Within r2SCAN+SOC, Ba3WN4 (space group Pnma) is found to have a spin splitting of the valence band of 0.00 meV, a spin-splitting parameter α of the valence band of 0.00 eV Å, a spin-orbit-induced spin splitting in the conduction band of 0.00 meV and a SOC-induced spin-splitting parameter α (conduction band) of 0.00 eV Å.
Y3Si (space group Pnma) was studied in r2SCAN, where its EFG V_zz (Si) equals -2.21 ×10²¹ V/m² and its EFG asymmetry parameter η at the Si site equals 0.44.